Calculations on monoclinic Cl2OPdPt in C2/c with DD-RSH-CAM yield a calculated energy gap of 2.9 eV.

With HSE06, we obtain for the (101) surface of Mg4HfAg5 in P4/mmm (6.3 Å film) a calculated energy gap of 0.0 eV.

With r²SCAN, we obtain for the (11-20) face of hexagonal AsC2InV4 in P-6m2 (t_film = 6.0 Å) a calculated energy gap of 0.0 eV.

With r²SCAN, we obtain for the (100) face of monoclinic Al6As5P in C2 (t_film = 12.0 Å) a calculated energy gap of 1.4 eV.

With HSE06, we obtain for triclinic Fe5Pt in P-1 a calculated energy gap of 0.0 eV.

With HSE06, we obtain for the (110) face of orthorhombic HfN2Nb in Pbcm (t_film = 8.0 Å) a calculated energy gap of 0.0 eV.

Calculations on orthorhombic CrSeBr (chromium selenide bromide) in Pmmn with HSE06 yield a calculated energy gap of 1.0 eV.

Calculations on the (11-20) face of trigonal Au2SrYZn2 in P-3m1 (t_film = 9.1 Å) with HSE06 yield a calculated energy gap of 0.0 eV.

Calculations on a 2D slab of rhombohedral TaTe8V3 in R-3m (2 ML) with rev-vdW-DF2 yield a calculated energy gap of 0.0 eV.

With PBEsol+DMFT, we obtain for cubic NiO6SbSr2 in Fm-3m a calculated energy gap of 0.0 eV.

With HSE06, we obtain for a (100) film of Ba3AuAg3 (about 11 Å thick (on the ordered crystal's own axes), with Cu for the outermost Ag) a calculated energy gap of 0.0 eV.

With r2SCAN+D3(BJ)-ATM, we obtain for the (010) face of monoclinic Sc2Se3 (scandium(III) selenide) in P2_1/m (t_film = 5.7 Å) a calculated energy gap of 1.4 eV. When bulk Sc2Se3 (Fddd) is measured, the band gap is 2.13 eV.

With r²SCAN, we obtain for orthorhombic perovskite MgTiO3 in Pnma a calculated energy gap of 2.9 eV. In experiments on MgTiO3 (geikielite, R-3), the band gap is 3.7 eV.

With HSE06, we obtain for a thin film exposing the (110) face of AuMgY2 (about 8 Å thick, with copper in place of the outermost gold) a calculated energy gap of 0.0 eV.

Calculations on the (101) face of tetragonal Ga2HfZr2 in P4/mbm (t_film = 11.5 Å) with HSE06 yield a calculated energy gap of 0.0 eV.

Calculations on La2CoPtGe4 in Amm2 with HSE06 yield a calculated energy gap of 0.0 eV.

With PBEsol, we obtain for the (010) face of monoclinic Ge2NiPd in P2_1/m (t_film = 7.0 Å) a calculated energy gap of 0.0 eV.

With PBEsol, we obtain for NiAs-type IrSb a calculated energy gap of 0.0 eV.

Calculations on the (10-10) surface of Sr2Au3Al6 in P-62m (20.6 Å film) with SG4 yield a calculated energy gap of 0.0 eV.

With HSE06, we obtain for tetragonal Ge3Pd4Pt4Si in I4mm a calculated energy gap of 0.0 eV.

Calculations on a sheet of In4Se3S in Pm (1 layer) with HISS yield a calculated energy gap of 2.8 eV.

Calculations on rhombohedral Al4Co2Ir in R-3m with PBEsol yield a calculated energy gap of 0.0 eV.

With PBEsol, we obtain for the (10-11) face of trigonal La2Sr in P-3m1 (t_film = 12.4 Å) a calculated energy gap of 0.0 eV.

With GW (G0W0@r2SCAN), we obtain for monoclinic BaPdSSe in P2_1/m a calculated energy gap of 0.9 eV.